Calculations on AuK3RbICl2 (Pm) with HSE06 (remark: doubtful: it includes the strain energy of another functional's geometry) yield a mixing energy relative to Rb4AuICl2 and K4AuICl2 in the P2/m structure of 3.520 meV atom⁻¹.